HSE06 on r2SCAN geometries predicts that a Zn atom (bonded to 5 O at 1.91 to 2.35 Å) in low-density a-InGaZnO$_4$ (ρ = 4.75 g/cm³) (undefected host, quenched structure no. 8) (remark: such values missed their lab check; a learned potential made the glass) has a quadrupole coupling C_Q of ⁶⁷Zn of -34.9 MHz.